DFT results

B on Ni's site in amorphous Ni55W45, mean over sites / RPBE on r2SCAN geometries (remark: not checked against measurements; a learned potential made the glass; only 2 sites gave a value; sites were chosen for an easy hop of the host's atom) / Em (hop into adjacent Ni vacancy) 0.63 eV